the gas-phase dissociation CrBr2⁻ → CrBr + Br⁻
functional: ωB97M-V//ωB97X-D3(BJ)
remark: not checked against measurements
dissociation energy at 0 K: 2.61 eV

gas-phase dissociation Fe(CO)3(SMe2)⁺ → Fe(CO)3 + Me2S⁺
functional: ωB97M-V//ωB97X-D3(BJ)
remark: not checked against measurements; a ground state's spin is unsure
dissociation energy at 0 K: 3.48 eV

gas-phase dissociation TeHPh⁻ → TePh⁻ + H
functional: ωB97M-V//ωB97X-D3(BJ)
remark: not checked against measurements; the ion is at best metastable
dissociation energy at 0 K: 0.44 eV

gas-phase dissociation InMe2(NHtBu)⁻ → InMe2 + NHtBu⁻
functional: ωB97M-V//ωB97X-D3(BJ)
remark: not checked against measurements
dissociation energy at 0 K: 2.57 eV

Br⁻ + SnBrI dissociation channel of isolated SnBr₂I⁻
functional: ωB97M-V//ωB97X-D3(BJ)
remark: not checked against measurements
dissociation energy at 0 K: 2.21 eV

the gas-phase dissociation Nb(O)H3⁻ → NbH3⁻ + O
functional: ωB97M-V//ωB97X-D3(BJ)
remark: not checked against measurements; unsure, as CCSD(T) disagrees
dissociation energy at 0 K: 8.07 eV

gas-phase dissociation InCl3(PH3)⁺ (in loosely held pieces) → InCl2(PH3)⁺ + Cl
functional: ωB97M-V//ωB97X-D3(BJ)
remark: not checked against measurements; DFT may falsely share the charge between the ion's pieces
dissociation energy at 0 K: 1.25 eV

the gas-phase dissociation W(tBu)F5⁺ (in loosely held pieces) → W(tBu)F4 + F⁺
functional: ωB97M-V//ωB97X-D3(BJ)
remark: not checked against measurements
dissociation energy at 0 K: 13.65 eV